formula; space group; theory; bulk modulus [GPa]
Ba2W2N5; C2/m; r²SCAN+rVV10; 109
Sc3Si5; P-62m; r²SCAN+rVV10; 104
NaPt3Ga2; P6/mmm; r²SCAN; 135
Cd4TeS3; I-42m; r²SCAN+rVV10; 57